First-principles data

At the r2SCAN level, bismuth chromite (BiCrO<sub>3</sub>) (space group #161) shows an E<sub>f</sub> of -1.84 eV atom⁻¹.

According to PBE, Cs3K4AsTe2 (space group P63/mmc) has an E<sub>f</sub> of -0.70 eV atom⁻¹.